DFT results

Ga8RhSc2 in P4/mmm was studied in PBEsol (remark: doubtful: it relaxed to a cell whose proportions differ from the given one's by over 8%), where its average DOS within approximately ±0.4 eV of the Fermi level equals 0.330 states/eV per atom.
Within PBEsol, neutral Va_Ir in Ga3IrTa2 in P63/mmc (36-atom cell) (remark: doubtful: the average over energy may be far from the value at the Fermi level itself, and can even change the other way) is found to have an average DOS within approximately ±0.4 eV of the Fermi level of 0.497 states/eV per atom.
AlFeLa2C in P4/mmm was studied in r2SCAN, where its average DOS within approximately ±0.4 eV of the Fermi level equals 0.732 states/eV per atom, its degree of spin polarisation around EF equals 0.49 %, its GH equals 34.86 GPa, its isotropic Young's modulus in the Voigt–Reuss–Hill (VRH) scheme equals 86.75 GPa, its elastic modulus C11 equals 139.7 GPa and its elastic modulus C12 equals 21.36 GPa.
C_N in GaZr3N in Cmcm (1 in 6) was studied in LDA, where its average DOS within approximately ±0.4 eV of the Fermi level equals 0.630 states/eV per atom.
Within HSE06, a neutral Mg-on-Pt antisite (site 4 of 5) in Mg4Pt5Sn6 in Cm (45-atom cell) is found to have an average DOS within approximately ±0.4 eV of the Fermi level of 0.324 states/eV per atom.
Within SCAN+rVV10, Hf2Ni2Au in P4/mbm is found to have an average DOS within approximately ±0.4 eV of the Fermi level of 0.554 states/eV per atom.
Neutral W_S (site 5 of 6) in WTaS3Te in P1 (24-atom cell) was studied in MVS, where its average DOS within approximately ±0.4 eV of the Fermi level equals 0.284 states/eV per atom.
Neutral Va_Ir in Al3Ir4Hf in P4/mmm (32-atom cell) was studied in rev-vdW-DF2, where its average DOS within approximately ±0.4 eV of the Fermi level equals 0.300 states/eV per atom.
Within mBEEF, WAs2 in C2/m is found to have an average DOS within approximately ±0.4 eV of the Fermi level of 0.385 states/eV per atom.
Neutral Ga_Cu (site 1 of 2) in Ga6Cu6Zr in C2/m (26-atom cell) was studied in r2SCAN, where its average DOS within approximately ±0.4 eV of the Fermi level equals 0.224 states/eV per atom.
Within PBEsol, Zr3Fe2Si4 in C2/m is found to have an average DOS within approximately ±0.4 eV of the Fermi level of 0.567 states/eV per atom.
Pt3Ta in Pmmn was studied in OFR2, where its average DOS within approximately ±0.4 eV of the Fermi level equals 0.532 states/eV per atom.